DFT results

amorphous InGaZnO4 of low density (5.24 g/cm³), O atom (bonded to 2 In and 1 Zn; 3.59 Å from the defect) at an O vacancy holding one H (charge +1; as H on metal; the missing O was bonded to 2 Ga and 1 Zn; nearest metals Ga at 1.8 Å, Ga at 2.1 Å, Zn at 2.7 Å, In at 3.6 Å and In at 3.9 Å) by DFT-r2SCAN (remark: such values missed their lab check; a learned potential made the glass) -> ¹⁷O QCC (C_Q) 3.70 MHz, EFG asymmetry parameter η 0.71